First-principles data

[r2SCAN meta-GGA] Nb3Sb(PO4)6 (R3) (remark: signs depend on the cell's orientation): electrooptic constant r33 = -3.73 pm/V, electrooptic constant r22 = 1.66 pm/V, electrooptic constant r41 = -1.04 pm/V, electrooptic constant r11 = 0.35 pm/V, electrooptic constant r13 = -0.27 pm/V, electrooptic constant r51 = 0.05 pm/V